Relaxed structures from a DFT study of interstitial Na at the intrinsic stacking fault on (111) in AlSb (F-43m)

They can include metastable forms, forms that only their symmetry keeps from distorting, and reference structures, such as a clean host or a free molecule. Many lattices were held, and may come from another functional. Learned potentials proposed many of the starting structures, and made any amorphous part.

A periodic cell with the fault and a point defect at one site (96 Al, 1 Na and 96 Sb atoms, charge +1), relaxed in r2SCAN:
193
Lattice="13.1117 -7.5701 0 0 15.1401 0 0 0 28.5801" pbc="T T T"
Al 2.182 3.784 0.15
Sb 6.554 -3.785 2.664
Sb 10.921 -3.783 2.665
Sb 4.369 -0.005 2.665
Sb 8.739 0 2.663
Sb 13.106 0.002 2.665
Sb 6.558 3.787 2.665
Sb 10.925 3.785 2.664
Sb 4.373 7.571 2.664
Sb 8.74 7.57 2.664
Sb 13.11 7.565 2.665
Sb 2.184 11.354 2.663
Sb 2.183 3.785 2.775
Al 13.082 -5.063 3.58
Al 6.557 -1.264 3.558
Al 10.922 -1.26 3.56
Al 4.397 2.507 3.58
Al 8.743 2.522 3.558
Al 13.11 2.526 3.559
Al 2.184 6.34 3.58
Al 6.557 6.31 3.56
Al 10.922 6.306 3.559
Al 4.369 10.096 3.558
Al 8.737 10.092 3.558
Al 2.184 13.875 3.56
Sb 8.74 -5.046 6.23
Sb 13.105 -5.05 6.247
Sb 2.185 -1.262 6.231
Sb 6.556 -1.261 6.23
Sb 10.925 -1.261 6.231
Sb 4.376 2.521 6.247
Sb 8.741 2.524 6.23
Sb 2.185 6.316 6.246
Sb 6.556 6.31 6.231
Sb 10.926 6.309 6.23
Sb 0 10.094 6.23
Sb 4.37 10.094 6.23
Al 4.371 -2.523 7.12
Al 8.74 -2.523 7.12
Al 13.109 -2.521 7.123
Al 2.185 1.259 7.123
Al 6.562 1.258 7.128
Al 10.926 1.263 7.12
Al 4.373 5.049 7.123
Al 8.741 5.047 7.12
Al 2.185 8.84 7.128
Al 6.555 8.833 7.12
Al 10.919 8.828 7.128
Al -0.001 12.617 7.12
Sb 4.371 -2.522 9.791
Sb 8.741 -2.523 9.792
Sb 2.186 1.262 9.794
Sb 6.559 1.261 9.798
Sb 10.927 1.263 9.792
Sb 0 5.048 9.794
Sb 4.372 5.048 9.794
Sb 8.742 5.047 9.791
Sb 2.186 8.836 9.798
Sb 6.556 8.833 9.791
Sb 10.924 8.831 9.798
Sb 0 12.618 9.792
Al 6.556 -3.784 10.686
Al 10.926 -3.784 10.686
Al 0 0 10.686
Al 4.371 0 10.686
Al 8.744 0 10.688
Al 2.186 3.786 10.686
Al 6.557 3.786 10.686
Al 10.927 3.786 10.685
Al 0 7.572 10.686
Al 4.372 7.572 10.686
Al 8.739 7.57 10.688
Al 2.186 11.359 10.688
Sb 6.556 -3.784 13.371
Sb 10.927 -3.783 13.371
Sb 0.001 0 13.371
Sb 4.371 0 13.371
Sb 8.743 0 13.373
Sb 2.186 3.786 13.372
Sb 6.557 3.787 13.371
Sb 10.927 3.786 13.371
Sb 0 7.571 13.371
Sb 4.372 7.571 13.371
Sb 8.74 7.57 13.373
Sb 2.186 11.357 13.373
Al 10.927 -6.307 14.263
Al 4.372 -2.522 14.267
Al 8.741 -2.523 14.267
Al 2.185 1.262 14.266
Al 6.555 1.263 14.262
Al 10.927 1.263 14.267
Al 0 5.048 14.266
Al 4.371 5.048 14.266
Al 8.742 5.047 14.267
Al 2.186 8.832 14.263
Al 6.556 8.833 14.267
Al -0.001 12.618 14.267
Sb 10.929 -6.306 16.949
Sb 6.553 1.264 16.949
Sb 2.185 8.829 16.949
Sb 4.371 -2.523 16.955
Sb 8.74 -2.523 16.955
Sb 2.185 1.261 16.954
Sb 10.926 1.263 16.955
Sb -0.001 5.048 16.954
Sb 4.371 5.047 16.954
Sb 8.741 5.047 16.955
Sb 6.556 8.833 16.955
Sb -0.001 12.617 16.955
Al 6.556 -3.784 17.844
Al 10.926 -3.785 17.84
Al -0.001 0.001 17.84
Al 4.371 0.001 17.84
Al 8.737 0.003 17.834
Al 2.185 3.786 17.837
Al 6.556 3.785 17.84
Al 10.926 3.786 17.844
Al 0 7.571 17.841
Al 4.37 7.571 17.84
Al 8.745 7.573 17.835
Al 2.185 11.351 17.834
Sb 6.554 -3.785 20.523
Sb 10.923 -3.787 20.519
Sb 4.371 -0.001 20.52
Sb 8.729 0.006 20.511
Sb 2.183 3.785 20.517
Sb 6.556 3.783 20.52
Sb 10.925 3.785 20.522
Sb -0.001 7.572 20.52
Sb 4.368 7.572 20.519
Sb 8.749 7.576 20.511
Sb 13.107 7.569 20.52
Sb 2.183 11.343 20.511
Al 8.738 -5.046 21.411
Al 6.554 -1.264 21.411
Al 10.915 -1.257 21.377
Al -0.001 2.524 21.398
Al 4.368 2.523 21.398
Al 8.741 2.524 21.411
Al 13.108 2.524 21.411
Al 2.184 6.307 21.398
Al 6.563 6.313 21.377
Al 10.924 6.306 21.411
Al 4.371 10.094 21.411
Al 2.184 13.868 21.377
Sb 13.096 -5.055 24.085
Sb 8.746 -5.04 24.09
Sb 6.542 -1.261 24.09
Sb 10.835 -1.212 24.056
Sb 4.379 2.514 24.084
Sb 8.73 2.531 24.09
Sb 13.105 2.511 24.09
Sb 2.182 6.321 24.084
Sb 10.935 6.309 24.09
Sb 6.639 6.357 24.057
Sb 4.371 10.082 24.09
Sb 2.182 13.775 24.056
Al 12.977 -2.449 24.941
Al 2.182 1.108 24.941
Al 4.497 5.12 24.941
Al 8.708 -2.53 25.002
Al 6.564 1.254 25.002
Al 10.913 1.289 25.002
Al 8.767 5.041 25.002
Al 13.089 5.022 25.002
Al 2.183 8.843 25.002
Al 10.913 8.824 25.002
Al 6.563 8.858 25.001
Al 4.387 12.593 25.002
Na 2.179 3.78 25.888
Sb 8.735 -2.523 27.674
Sb 13.094 -2.516 27.683
Sb 2.182 1.242 27.684
Sb 6.558 1.258 27.672
Sb 10.921 1.262 27.673
Sb 8.741 5.047 27.673
Sb 13.109 5.043 27.673
Sb 4.381 5.053 27.683
Sb 2.183 8.836 27.673
Sb 6.556 8.832 27.673
Sb 10.919 8.828 27.673
Sb 4.368 12.613 27.673
Al 10.909 -3.796 28.574
Al 4.384 -0.009 28.574
Al 8.741 -0.003 28.573
Al 13.11 0.017 28.574
Al 6.568 3.774 28.574
Al 10.924 3.784 28.574
Al 4.367 7.586 28.574
Al 8.735 7.567 28.573
Al 13.093 7.561 28.574
Al 2.183 11.358 28.573
Al 6.553 11.354 28.573

A periodic cell with the fault and a point defect at one site (96 Al, 1 Na and 96 Sb atoms, charge +1), relaxed in r2SCAN:
193
Lattice="13.1117 -7.5701 0 0 15.1401 0 0 0 28.5801" pbc="T T T"
Na 4.367 2.515 0.879
Sb 10.924 -3.784 2.666
Sb 4.371 -0.019 2.675
Sb 8.746 -0.002 2.665
Sb 13.11 0.001 2.666
Sb 2.171 3.793 2.674
Sb 6.57 3.793 2.674
Sb 10.929 3.787 2.666
Sb 4.371 7.575 2.665
Sb 8.744 7.571 2.666
Sb 13.108 7.568 2.665
Sb 2.186 11.352 2.666
Sb 6.557 11.352 2.666
Al 13.098 -5.056 3.566
Al 8.742 -5.047 3.566
Al 6.573 -1.27 3.566
Al 10.93 -1.263 3.566
Al 8.756 2.514 3.566
Al 2.187 6.326 3.566
Al 6.555 6.325 3.566
Al 10.924 6.307 3.566
Al 0 10.093 3.566
Al 4.371 10.097 3.566
Al 2.17 13.87 3.566
Al 4.371 2.523 3.72
Sb 8.741 -5.046 6.237
Sb 13.108 -5.044 6.237
Sb 6.556 -1.266 6.237
Sb 10.926 -1.261 6.236
Sb 8.745 2.526 6.237
Sb 2.182 6.311 6.237
Sb 6.56 6.311 6.237
Sb 10.927 6.309 6.236
Sb 0 10.094 6.237
Sb 4.371 10.093 6.236
Sb 2.185 13.874 6.237
Sb 4.371 2.523 6.345
Al 8.744 -2.525 7.131
Al 13.109 -2.521 7.132
Al 10.929 1.261 7.131
Al 8.744 5.049 7.132
Al 13.109 5.045 7.131
Al 2.185 8.835 7.131
Al 6.556 8.835 7.131
Al 10.924 8.831 7.131
Al 4.371 12.614 7.132
Al 2.158 1.246 7.152
Al 6.583 1.246 7.152
Al 4.371 5.079 7.151
Sb 10.925 -6.309 9.801
Sb 4.37 -2.524 9.802
Sb 8.741 -2.523 9.801
Sb 13.11 -2.522 9.802
Sb 2.179 1.258 9.817
Sb 6.561 1.258 9.817
Sb 10.926 1.261 9.801
Sb 8.741 5.047 9.802
Sb 4.37 5.054 9.817
Sb 2.185 8.832 9.801
Sb 6.555 8.832 9.801
Sb -0.001 12.617 9.801
Al 6.556 -3.785 10.698
Al 10.925 -3.786 10.698
Al 4.37 -0.003 10.7
Al 8.747 -0.004 10.706
Al 2.182 3.787 10.7
Al 6.558 3.787 10.701
Al 10.926 3.784 10.698
Al 0 7.571 10.698
Al 4.37 7.578 10.706
Al 8.74 7.571 10.698
Al 13.105 7.567 10.706
Al 2.184 11.355 10.698
Sb 6.555 -3.785 13.382
Sb 10.925 -3.786 13.381
Sb 4.369 -0.001 13.383
Sb 8.742 -0.001 13.387
Sb 2.183 3.785 13.383
Sb 6.555 3.785 13.383
Sb 10.925 3.785 13.381
Sb -0.001 7.57 13.382
Sb 4.369 7.572 13.387
Sb 8.739 7.57 13.381
Sb 13.108 7.569 13.387
Sb 2.184 11.355 13.381
Al 8.74 -2.525 14.28
Al 13.109 -2.523 14.279
Al 2.184 1.261 14.278
Al 6.555 1.261 14.278
Al 10.927 1.262 14.28
Al 4.369 5.047 14.278
Al 8.74 5.047 14.279
Al 13.11 5.045 14.28
Al 2.183 8.833 14.28
Al 6.556 8.833 14.28
Al 10.923 8.832 14.28
Al 4.369 12.616 14.279
Sb 10.925 -6.308 16.965
Sb 4.37 -2.524 16.964
Sb 8.74 -2.524 16.965
Sb 13.11 -2.523 16.965
Sb 2.185 1.262 16.963
Sb 6.554 1.262 16.962
Sb 10.927 1.262 16.965
Sb 4.37 5.046 16.963
Sb 8.741 5.047 16.964
Sb 2.184 8.832 16.965
Sb 6.556 8.832 16.965
Sb -0.001 12.616 16.965
Al 0 0.001 17.848
Al 8.74 0.001 17.848
Al 4.37 7.569 17.848
Al 6.556 -3.785 17.854
Al 10.926 -3.785 17.854
Al 4.37 0 17.851
Al 2.184 3.785 17.851
Al 6.556 3.785 17.852
Al 10.926 3.785 17.854
Al 0 7.57 17.854
Al 8.74 7.57 17.854
Al 2.184 11.355 17.853
Sb 6.556 -3.786 20.529
Sb 10.925 -3.785 20.529
Sb 0.002 0.002 20.523
Sb 4.37 -0.001 20.528
Sb 8.738 0.002 20.523
Sb 2.184 3.786 20.528
Sb 6.556 3.785 20.528
Sb 10.927 3.785 20.529
Sb -0.001 7.571 20.53
Sb 4.37 7.567 20.523
Sb 8.741 7.571 20.529
Sb 2.185 11.355 20.529
Al 8.741 -5.047 21.415
Al 2.185 -1.261 21.411
Al 6.556 -1.261 21.411
Al 10.922 -1.259 21.406
Al 0 2.523 21.411
Al 4.37 2.524 21.408
Al 8.741 2.523 21.411
Al 2.185 6.309 21.411
Al 6.555 6.309 21.411
Al 10.93 6.311 21.407
Al 0 10.094 21.415
Al 4.37 10.089 21.406
Sb 8.741 -5.047 24.095
Sb 13.11 -5.048 24.092
Sb 6.559 -1.263 24.092
Sb 10.916 -1.255 24.084
Sb 4.371 2.523 24.089
Sb 8.743 2.522 24.092
Sb 2.186 6.311 24.092
Sb 6.556 6.311 24.092
Sb 10.937 6.315 24.084
Sb 0 10.094 24.095
Sb 4.371 10.081 24.083
Sb 2.183 13.877 24.092
Al 13.103 -2.518 24.949
Al 8.75 5.052 24.95
Al 4.371 12.606 24.949
Al 10.925 -6.307 24.983
Al 8.741 -2.525 24.983
Al 2.187 1.262 24.969
Al 6.555 1.262 24.969
Al 10.929 1.263 24.983
Al 4.371 5.046 24.97
Al 2.184 8.833 24.983
Al 6.558 8.833 24.983
Al 0.001 12.615 24.983
Sb 13.024 -2.473 27.629
Sb 8.828 5.096 27.629
Sb 4.371 12.513 27.628
Sb 10.934 -6.3 27.663
Sb 8.73 -2.521 27.663
Sb 2.173 1.253 27.656
Sb 6.568 1.253 27.656
Sb 10.919 1.27 27.663
Sb 4.37 5.06 27.657
Sb 2.182 8.82 27.663
Sb 6.56 8.82 27.663
Sb 0.012 12.619 27.663
Al 4.371 -0.154 28.511
Al 2.055 3.86 28.511
Al 6.685 3.859 28.512
Al 10.897 -3.79 28.574
Al 8.753 -0.007 28.574
Al 13.101 0.027 28.574
Al 10.956 3.78 28.574
Al 4.371 7.581 28.574
Al 8.752 7.597 28.574
Al 13.101 7.563 28.574
Al 2.166 11.331 28.574
Al 6.576 11.331 28.574

A periodic cell with the fault and a point defect at one site (96 Al, 1 Na and 96 Sb atoms, charge +1), relaxed in r2SCAN:
193
Lattice="13.1117 -7.5701 0 0 15.1401 0 0 0 28.5801" pbc="T T T"
Na 2.178 1.254 1.765
Sb 10.911 -3.777 2.656
Sb 4.473 -0.06 2.702
Sb 8.762 0.002 2.654
Sb 13.098 0.017 2.654
Sb 6.569 3.793 2.656
Sb 10.917 3.764 2.654
Sb 2.184 3.902 2.701
Sb 13.004 7.508 2.703
Sb 4.382 7.588 2.654
Sb 8.718 7.573 2.654
Sb 2.184 11.339 2.656
Sb 6.564 11.335 2.654
Al 13.07 -5.025 3.592
Al 6.654 -1.319 3.601
Al 10.934 -1.26 3.568
Al 4.409 2.545 3.591
Al 8.737 2.515 3.569
Al 13.106 2.53 3.568
Al 10.825 6.25 3.602
Al 6.546 6.31 3.568
Al 2.185 6.421 3.6
Al 4.376 10.1 3.568
Al 8.743 10.085 3.568
Al 2.184 13.833 3.592
Sb 10.925 -1.26 6.239
Sb 8.742 2.523 6.239
Sb 13.11 2.522 6.239
Sb 6.555 6.31 6.239
Sb 4.371 10.092 6.239
Sb 8.739 10.093 6.239
Sb 13.108 -5.045 6.254
Sb 6.563 -1.266 6.261
Sb 4.373 2.525 6.253
Sb 2.185 6.317 6.26
Sb 10.917 6.304 6.262
Sb 2.184 13.876 6.254
Al 8.75 -2.529 7.145
Al 13.106 -2.517 7.139
Al 2.185 1.262 7.137
Al 6.563 1.263 7.139
Al 10.926 1.262 7.135
Al 8.73 5.041 7.145
Al 13.108 5.04 7.14
Al 4.375 5.053 7.139
Al 2.185 8.843 7.144
Al 6.555 8.832 7.135
Al 10.918 8.833 7.139
Al 4.373 12.61 7.139
Sb 4.371 -2.524 9.808
Sb 8.743 -2.525 9.811
Sb 2.184 1.262 9.806
Sb 6.556 1.261 9.807
Sb 10.926 1.262 9.804
Sb -0.001 5.048 9.808
Sb 4.37 5.048 9.807
Sb 8.737 5.045 9.812
Sb 13.11 5.046 9.808
Sb 2.184 8.835 9.811
Sb 6.555 8.832 9.804
Sb 10.924 8.831 9.808
Al 13.11 -7.57 10.702
Al 6.556 -3.786 10.703
Al 10.928 -3.786 10.706
Al 4.371 0 10.702
Al 8.742 0 10.703
Al 13.11 0.002 10.703
Al 2.185 3.786 10.702
Al 6.553 3.784 10.706
Al 10.925 3.784 10.703
Al 4.37 7.572 10.703
Al 8.739 7.57 10.703
Al 2.185 11.358 10.706
Sb 10.926 -3.786 13.387
Sb -0.001 0 13.384
Sb 4.369 0 13.384
Sb 8.74 0 13.385
Sb 13.11 0 13.385
Sb 2.184 3.785 13.384
Sb 6.554 3.784 13.388
Sb 10.925 3.784 13.385
Sb 4.37 7.57 13.385
Sb 8.739 7.57 13.385
Sb 2.184 11.356 13.387
Sb 6.555 11.354 13.385
Al 4.37 -2.523 14.282
Al 8.739 -2.523 14.281
Al 2.184 1.261 14.281
Al 6.555 1.26 14.282
Al 10.925 1.261 14.283
Al -0.001 5.047 14.282
Al 4.368 5.047 14.282
Al 8.74 5.047 14.281
Al 13.11 5.047 14.282
Al 2.184 8.831 14.281
Al 6.554 8.831 14.283
Al 10.925 8.831 14.282
Sb 10.926 -6.308 16.966
Sb 4.37 -2.524 16.966
Sb 8.739 -2.522 16.964
Sb 2.185 1.262 16.966
Sb 6.556 1.262 16.966
Sb 10.926 1.262 16.967
Sb -0.001 5.047 16.966
Sb 4.37 5.047 16.965
Sb 8.743 5.048 16.964
Sb 2.185 8.83 16.964
Sb 6.555 8.832 16.967
Sb -0.001 12.617 16.965
Al 10.924 -3.784 17.85
Al 2.185 11.353 17.85
Al 6.555 -3.785 17.855
Al -0.001 0 17.853
Al 4.371 0 17.853
Al 8.741 0.001 17.855
Al 2.185 3.786 17.853
Al 6.557 3.786 17.85
Al 10.926 3.785 17.855
Al -0.001 7.57 17.855
Al 4.37 7.57 17.855
Al 8.741 7.571 17.855
Sb 13.11 -7.57 20.528
Sb 6.555 -3.785 20.53
Sb 10.92 -3.781 20.524
Sb 4.372 0 20.528
Sb 8.74 0.001 20.53
Sb 2.185 3.787 20.528
Sb 6.561 3.789 20.524
Sb 10.927 3.785 20.53
Sb -0.001 7.57 20.53
Sb 4.371 7.57 20.53
Sb 8.741 7.571 20.53
Sb 2.185 11.349 20.524
Al 8.74 -5.046 21.414
Al 13.106 -5.043 21.399
Al 6.557 -1.262 21.414
Al 10.925 -1.26 21.414
Al 4.376 2.527 21.399
Al 8.742 2.524 21.414
Al 2.185 6.31 21.414
Al 6.556 6.31 21.414
Al 10.925 6.308 21.414
Al -0.001 10.093 21.414
Al 4.371 10.093 21.414
Al 2.185 13.872 21.399
Sb 8.738 -5.045 24.092
Sb 13.093 -5.035 24.078
Sb 6.559 -1.263 24.093
Sb 10.924 -1.259 24.093
Sb 4.389 2.535 24.078
Sb 8.744 2.525 24.093
Sb 2.185 6.313 24.093
Sb 6.558 6.311 24.093
Sb 10.923 6.307 24.093
Sb -0.001 10.091 24.092
Sb 4.371 10.091 24.092
Sb 2.185 13.857 24.077
Al 2.185 1.262 24.861
Al 4.377 -2.527 24.976
Al 8.744 -2.524 24.983
Al 6.563 1.259 24.976
Al 10.926 1.262 24.983
Al 8.739 5.046 24.983
Al 13.105 5.043 24.976
Al -0.001 5.056 24.976
Al 4.371 5.056 24.976
Al 2.185 8.835 24.983
Al 6.556 8.832 24.983
Al 10.919 8.829 24.976
Sb 2.184 1.262 27.539
Sb 8.743 -2.524 27.662
Sb 13.098 -2.511 27.657
Sb 6.573 1.269 27.657
Sb 10.926 1.262 27.662
Sb 8.74 5.046 27.662
Sb 13.108 5.028 27.657
Sb 4.385 5.059 27.657
Sb 2.185 8.834 27.662
Sb 6.556 8.832 27.662
Sb 10.908 8.839 27.657
Sb 4.374 12.599 27.657
Al 4.412 -0.023 28.526
Al 2.185 3.833 28.526
Al 13.068 7.546 28.526
Al 6.565 -3.789 28.556
Al 10.924 -3.782 28.559
Al 8.749 -0.005 28.556
Al 6.559 3.788 28.559
Al 10.917 3.781 28.556
Al 0.001 7.581 28.556
Al 4.37 7.581 28.556
Al 8.733 7.565 28.556
Al 2.186 11.352 28.559

A periodic cell with the fault and a point defect at one site (96 Al, 1 Na and 96 Sb atoms, charge +1), relaxed in r2SCAN:
193
Lattice="13.1117 -7.5701 0 0 15.1401 0 0 0 28.5801" pbc="T T T"
Sb 10.924 -3.783 2.648
Sb 4.371 -0.022 2.634
Sb 8.745 -0.001 2.649
Sb 13.11 0.002 2.648
Sb 2.167 3.796 2.634
Sb 6.575 3.796 2.634
Sb 10.93 3.787 2.648
Sb 4.371 7.574 2.649
Sb 8.744 7.572 2.648
Sb 13.109 7.569 2.649
Sb 2.185 11.352 2.648
Sb 6.557 11.352 2.648
Al 4.371 2.523 3.417
Al 8.742 -5.046 3.539
Al 13.104 -5.05 3.532
Al 6.563 -1.266 3.533
Al 10.929 -1.263 3.539
Al 8.749 2.52 3.533
Al 2.185 6.317 3.533
Al 6.557 6.317 3.533
Al 10.925 6.308 3.539
Al 0 10.094 3.539
Al 4.371 10.096 3.539
Al 2.179 13.874 3.532
Sb 4.37 2.522 6.095
Sb 8.741 -5.047 6.218
Sb 13.093 -5.04 6.213
Sb 6.559 -1.28 6.214
Sb 10.928 -1.262 6.218
Sb 8.759 2.53 6.214
Sb 2.171 6.32 6.214
Sb 6.57 6.32 6.214
Sb 10.925 6.308 6.218
Sb 0.001 10.093 6.218
Sb 4.371 10.095 6.218
Sb 2.182 13.859 6.213
Al 8.751 -2.528 7.112
Al 13.109 -2.521 7.116
Al 2.142 1.237 7.081
Al 6.598 1.238 7.082
Al 10.935 1.256 7.113
Al 8.745 5.049 7.116
Al 13.103 5.042 7.113
Al 4.371 5.093 7.081
Al 2.187 8.842 7.112
Al 6.556 8.842 7.113
Al 10.918 8.826 7.113
Al 4.371 12.613 7.115
Na 4.362 2.512 8.902
Sb 8.75 -2.545 9.79
Sb 13.096 -2.515 9.792
Sb 2.076 1.198 9.836
Sb 6.659 1.2 9.835
Sb 10.948 1.263 9.79
Sb 13.102 5.025 9.79
Sb 8.755 5.055 9.792
Sb 4.369 5.163 9.833
Sb 2.172 8.848 9.79
Sb 6.568 8.848 9.79
Sb 10.903 8.834 9.79
Sb 4.37 12.598 9.792
Al 6.562 -3.78 10.711
Al 10.928 -3.795 10.711
Al 8.839 -0.058 10.741
Al 4.369 -0.047 10.731
Al 2.144 3.806 10.731
Al 6.594 3.806 10.729
Al 10.923 3.775 10.711
Al 13.009 7.51 10.742
Al 0.009 7.572 10.711
Al 8.731 7.572 10.711
Al 4.37 7.681 10.74
Al 2.178 11.36 10.711
Sb 6.557 -3.783 13.391
Sb 10.927 -3.788 13.391
Sb 4.37 -0.005 13.403
Sb 8.75 -0.006 13.41
Sb 2.181 3.787 13.403
Sb 6.559 3.787 13.402
Sb 10.925 3.782 13.391
Sb 0.002 7.57 13.391
Sb 4.37 7.581 13.409
Sb 8.738 7.57 13.391
Sb 13.101 7.564 13.411
Sb 2.183 11.357 13.391
Al 8.743 -2.532 14.301
Al 13.105 -2.52 14.3
Al 2.181 1.259 14.294
Al 6.558 1.26 14.294
Al 10.934 1.263 14.301
Al 4.37 5.05 14.294
Al 13.109 5.038 14.302
Al 8.747 5.05 14.3
Al 2.179 8.837 14.301
Al 6.561 8.837 14.301
Al 10.917 8.833 14.302
Al 4.37 12.609 14.3
Sb 10.924 -6.307 16.981
Sb 8.741 -2.525 16.981
Sb 13.11 -2.522 16.98
Sb 2.184 1.261 16.975
Sb 6.557 1.261 16.974
Sb 10.928 1.263 16.981
Sb 4.37 5.048 16.974
Sb 8.742 5.048 16.98
Sb 2.183 8.833 16.981
Sb 6.557 8.833 16.981
Sb 0 12.615 16.981
Sb 4.37 12.615 16.98
Al 6.556 -3.785 17.874
Al 10.926 -3.785 17.874
Al -0.001 0 17.869
Al 4.371 0 17.868
Al 8.742 0 17.869
Al 2.185 3.786 17.868
Al 6.556 3.786 17.868
Al 10.927 3.785 17.874
Al 0 7.571 17.874
Al 4.371 7.572 17.869
Al 8.741 7.571 17.874
Al 2.185 11.355 17.874
Sb 6.555 -3.785 20.544
Sb 10.926 -3.785 20.544
Sb 0 0.001 20.54
Sb 4.37 0.001 20.539
Sb 8.739 0.001 20.54
Sb 2.185 3.785 20.539
Sb 6.555 3.785 20.539
Sb 10.926 3.785 20.544
Sb -0.001 7.57 20.544
Sb 4.37 7.569 20.54
Sb 8.741 7.57 20.544
Sb 2.185 11.355 20.544
Al 8.74 -5.047 21.431
Al 2.185 -1.261 21.428
Al 6.555 -1.261 21.428
Al 10.924 -1.261 21.429
Al 0 2.523 21.428
Al 4.37 2.524 21.428
Al 8.74 2.524 21.429
Al 2.185 6.308 21.428
Al 6.555 6.308 21.428
Al 10.927 6.309 21.429
Al -0.001 10.093 21.431
Al 4.37 10.092 21.429
Sb 8.74 -5.047 24.105
Sb 2.185 -1.262 24.102
Sb 6.555 -1.262 24.102
Sb 10.923 -1.26 24.102
Sb -0.001 2.524 24.102
Sb 4.37 2.523 24.102
Sb 8.74 2.524 24.102
Sb 2.184 6.308 24.102
Sb 6.555 6.308 24.102
Sb 10.928 6.31 24.102
Sb -0.001 10.093 24.105
Sb 4.37 10.091 24.102
Al 10.927 -6.307 24.99
Al 8.74 -2.523 24.989
Al 13.109 -2.522 24.984
Al 2.185 1.262 24.987
Al 6.556 1.262 24.987
Al 10.925 1.263 24.99
Al 4.37 5.047 24.987
Al 8.743 5.048 24.984
Al 2.185 8.831 24.99
Al 6.556 8.831 24.99
Al 0 12.617 24.99
Al 4.37 12.614 24.984
Sb 10.927 -6.307 27.665
Sb 8.74 -2.523 27.665
Sb 13.106 -2.52 27.659
Sb 2.184 1.261 27.663
Sb 6.557 1.261 27.663
Sb 10.926 1.263 27.666
Sb 4.37 5.048 27.663
Sb 8.747 5.05 27.659
Sb 2.185 8.831 27.665
Sb 6.556 8.831 27.666
Sb 0.001 12.617 27.665
Sb 4.37 12.61 27.659
Al 10.925 -3.784 28.55
Al 4.371 -0.007 28.535
Al 2.179 3.789 28.535
Al 6.562 3.789 28.536
Al 2.185 11.354 28.55
Al 6.556 -3.786 28.55
Al -0.001 0 28.55
Al 8.742 0 28.55
Al 10.928 3.786 28.55
Al -0.001 7.571 28.55
Al 4.371 7.571 28.55
Al 8.742 7.571 28.55
